Calculated properties

Formula; System; Method; Remark; Result
gas-phase abstraction pathway from WBr5 + GeH3 to WBr4 + GeH3Br; -; PW6B95-D3(BJ)//ωB97X-D3(BJ); "the same calculation in ωB97M-V missed its lab check on transition metals' reaction enthalpies; strong spin-orbit coupling is left out"; ΔH_rxn at 298 K -162.8 kJ mol⁻¹
WOF4 + SiH2I2 → WOF3I + SiH2FI (gas-phase ligand exchange); -; CCSD(T)//ωB97X-D3(BJ); not checked against measurements; ΔH_rxn at 298 K -20.6 kJ mol⁻¹
gas-phase protolysis Pt(CH3)3Cp + HBr → Pt(CH3)2CpBr + CH4; -; r2SCAN-D4//ωB97X-D3(BJ); the same calculation in ωB97M-V missed its lab check on transition metals' reaction enthalpies; ΔH_rxn at 298 K -97.9 kJ mol⁻¹
gas-phase reaction of Rh(C2H4)(acac) with HBr to give RhH(C2H4)(acac)Br; acac: acetylacetonate; PW6B95-D3(BJ)//ωB97X-D3(BJ); the same calculation in ωB97M-V missed its lab check on transition metals' reaction enthalpies; ΔH_rxn at 298 K -131.5 kJ mol⁻¹
gas-phase proton-transfer reaction Al(C2H5)3 + CH3CH2OH → Al(CH3CH2O)(C2H5)2 + C2H6; -; PW6B95-D3(BJ)//ωB97X-D3(BJ); -; ΔH_rxn at 298 K -155.9 kJ mol⁻¹
gas-phase proton-transfer reaction RuOF3I + HI → RuOF2I2 + HF; -; PW6B95-D3(BJ)//ωB97X-D3(BJ); the same calculation in ωB97M-V missed its lab check on transition metals' reaction enthalpies; ΔH_rxn at 298 K -86.2 kJ mol⁻¹
CrO2Cl2 + SiH2Cl2 → CrH(O)2Cl + SiHCl3 (gas-phase ligand exchange); -; r2SCAN-D4//ωB97X-D3(BJ); "not checked against measurements; a species has a lower, rearranged form"; ΔH_rxn at 298 K 13.5 kJ mol⁻¹
homogeneous gas reaction Ga(C2H5)3 + O → Ga(CH3CH)(C2H5)2 + OH (abstraction by O); -; r2SCAN-D4//ωB97X-D3(BJ); -; ΔH_rxn at 298 K -63.6 kJ mol⁻¹
gas-phase protolysis Ru(Me-amd)2(CO)2 + HI → Ru(Me-amd)I(CO)2 + HMe-amd; HMe-amd: N,N'-dimethylacetamidine, Me-amd: N,N'-dimethylacetamidinate; PBE0-D3(BJ)//ωB97X-D3(BJ) (ωB97X-V for some structures); the same calculation in ωB97M-V missed its lab check on transition metals' reaction enthalpies; ΔH_rxn at 298 K -13.8 kJ mol⁻¹
the gas-phase protolysis NiCl2 + CH3SH → Ni(CH3S)Cl + HCl; -; ωB97M-V//ωB97X-D3(BJ); this method missed its lab check on transition metals' reaction enthalpies; "ΔH_rxn at 298 K 37.5 kJ mol⁻¹; Gibbs free energy of reaction at 100 °C and 1 bar 34.2 kJ mol⁻¹; Gibbs free energy of reaction at 200 °C and 1 bar 33.7 kJ mol⁻¹; Gibbs free energy of reaction at 300 °C and 1 bar 33.3 kJ mol⁻¹; Gibbs free energy of reaction at 400 °C and 1 bar 32.9 kJ mol⁻¹"
the gas-phase silylation Sc(acac)3 + SiH4 → Sc(SiH3)(acac)2 + Hacac; Hacac: acetylacetone (enol), acac: acetylacetonate; PBE0-D3(BJ)//ωB97X-D3(BJ); not checked against measurements; ΔH_rxn at 298 K 224.8 kJ mol⁻¹
gas-phase proton-transfer reaction Sc(NH2)2Br + NH3 → Sc(NH2)3 + HBr; -; r2SCAN-D4//ωB97X-D3(BJ); the same calculation in ωB97M-V missed its lab check on transition metals' reaction enthalpies; ΔH_rxn at 298 K 128.7 kJ mol⁻¹
addition VOCl3(g) + HI(g) → V(OH)Cl3I(g); -; PBE0-D3(BJ)//ωB97X-D3(BJ); not checked against measurements; ΔH_rxn at 298 K 59.2 kJ mol⁻¹
the gas-phase ligand exchange SiF4 + SiH(CH3)3 → SiHF3 + SiF(CH3)3; -; r2SCAN-D4//ωB97X-D3(BJ); not checked against measurements; ΔH_rxn at 298 K -9.3 kJ mol⁻¹
gas-phase oxidative addition Rh(hfac)(CO)2 + CH3OH → RhH(CH3O)(hfac)(CO)2; hfac: hexafluoroacetylacetonate; PW6B95-D3(BJ)//ωB97X-D3(BJ); "the same calculation in ωB97M-V missed its lab check on transition metals' reaction enthalpies; a species has a lower, rearranged form"; ΔH_rxn at 298 K 111.1 kJ mol⁻¹
vapor-phase conversion of NbI5 to Nb(CH3N(CH3)NH)I4 by protonolysis with (CH3)2NNH2 (byproduct HI); -; PW6B95-D3(BJ)//ωB97X-D3(BJ); the same calculation in ωB97M-V missed its lab check on transition metals' reaction enthalpies; ΔH_rxn at 298 K -35.1 kJ mol⁻¹
the gas-phase protolysis WCl4I2 + HI → WCl3I3 + HCl; -; CCSD(T)//ωB97X-D3(BJ); the same calculation in ωB97M-V missed its lab check on transition metals' reaction enthalpies; ΔH_rxn at 298 K 3.2 kJ mol⁻¹
the gas-phase ligand exchange GaHF2 + BH3 → GaH2F + BH2F; -; PW6B95-D3(BJ)//ωB97X-D3(BJ); not checked against measurements; ΔH_rxn at 298 K -65.3 kJ mol⁻¹
HfCl4 + Ga(CH3)3 → Hf(CH3)Cl3 + Ga(CH3)2Cl (gas-phase ligand exchange); -; PBE0-D3(BJ)//ωB97X-D3(BJ); not checked against measurements; ΔH_rxn at 298 K 32.9 kJ mol⁻¹
gas-phase ligand exchange Sc(acac)3 + BH3 → ScH(acac)2 + BH2OC(CH3)(CHC(CH3)(O)); acac: acetylacetonate; ωB97M-V//ωB97X-D3(BJ); not checked against measurements; "ΔH_rxn at 298 K 72.0 kJ mol⁻¹; Gibbs free energy of reaction at 100 °C and 1 bar 61.8 kJ mol⁻¹; Gibbs free energy of reaction at 200 °C and 1 bar 58.4 kJ mol⁻¹; Gibbs free energy of reaction at 300 °C and 1 bar 55.0 kJ mol⁻¹; Gibbs free energy of reaction at 400 °C and 1 bar 51.6 kJ mol⁻¹"
isolated-molecule (gas-phase) reaction Ta(N(CH3)2)5 + HI → Ta(N(CH3)2)4I + HN(CH3)2; -; PBE0-D3(BJ)//ωB97X-D3(BJ); the same calculation in ωB97M-V missed its lab check on transition metals' reaction enthalpies; ΔH_rxn at 298 K -103.3 kJ mol⁻¹
the gas-phase protolysis RhCl3 + CH3CH2OH → Rh(CH3CH2O)Cl2 + HCl; -; ωB97M-V//ωB97X-D3(BJ); "this method missed its lab check on transition metals' reaction enthalpies; a ground state's spin is unsure"; "ΔH_rxn at 298 K 12.2 kJ mol⁻¹; Gibbs free energy of reaction at 100 °C and 1 bar 19.3 kJ mol⁻¹; Gibbs free energy of reaction at 200 °C and 1 bar 21.5 kJ mol⁻¹; Gibbs free energy of reaction at 300 °C and 1 bar 23.7 kJ mol⁻¹; Gibbs free energy of reaction at 400 °C and 1 bar 25.8 kJ mol⁻¹"
the gas-phase protolysis MoOCl3F + HF → MoOCl2F2 + HCl; -; CCSD(T)//ωB97X-D3(BJ); the same calculation in ωB97M-V missed its lab check on transition metals' reaction enthalpies; ΔH_rxn at 298 K -10.6 kJ mol⁻¹
the gas-phase ligand exchange TaHCl4 + SiH4 → TaH2Cl3 + SiH3Cl; -; PBE0-D3(BJ)//ωB97X-D3(BJ); not checked against measurements; ΔH_rxn at 298 K 59.9 kJ mol⁻¹